Calculated properties

Compound & Space group & System & Theory & Remark & Result \\
\hline
K2PbHfO4 & P-3m1 & - & MACE-MPA-0 (machine-learned potential) & without LO-TO splitting & highest Γ-point phonon frequency 418 cm⁻¹ \\
ZnH2O2 & - & atomically thin sheet & DFT (PBEsol) & - & IP 3.73 eV \\